Simulation summary

With LAK on r²SCAN geometries, we obtain for an O atom (bonded to 1 Ga and 2 Zn; 2.54 Å from the defect) at interstitial H (charge -1; as H on metal; nearest metals Zn at 1.7 Å, Zn at 1.7 Å, Ga at 2.2 Å, In at 2.8 Å and In at 3.0 Å) in non-crystalline InGaZnO₄ (remark: such values missed their lab check; a learned potential made the glass; usually not the lowest form at this charge) a quadrupole coupling C_Q of ¹⁷O of 3.96 MHz.